hexagonal InGaO3 in P63/mmc was studied in HSE06+D3, where its calculated minimum vertical gap between the valence and conduction bands equals 3.71 eV. Experiment gives InGaO3 (β-Ga2O3 type, C2/m) a band gap of 3.3 eV (approximate).